Computed values

r2SCAN+SOC gives the (11-20) surface of Li4MgHg2Ge (R3m) (6.8 Å film) (remark: doubtful: it includes the strain energy of another functional's geometry) a specific surface energy of 0.72 J/m². PBE gives the (001) surface of rock-salt LaSb (Fm-3m) (19.6 Å film) a specific surface energy of 0.49 J/m². PBEsol predicts that intermetallic AuCu3Sn4(10-10) surface (P-3m1, No. 164) (3.6 Å film) has a specific surface energy of 0.75 J/m². vdW-DF-C09 predicts that the (100) surface of iron aluminum fluoride (FeAlF5) (Immm, No. 71) (5.4 Å film) (remark: doubtful: it includes the strain energy of another functional's geometry) has a specific surface energy of 1.04 J/m². PBEsol predicts that the (11-20) surface of CdSnP2 (P3m1) (6.2 Å film) has a specific surface energy of 0.54 J/m². AM05 gives hcp Ru(10-10) surface (P63/mmc, No. 194) (7.0 Å film) (remark: doubtful: it includes the strain energy of another functional's geometry) a specific surface energy of 3.52 J/m². PBE+D4 predicts that the (0001) surface of GaInO3 (R-3) (4.7 Å film) (remark: doubtful: it includes the strain energy of another functional's geometry) has a specific surface energy of 1.49 J/m². PET-OMAD-S (machine-learned potential) gives the (100) surface of lautite (CuAsS) (5.6 Å film) a specific surface energy of 0.42 J/m².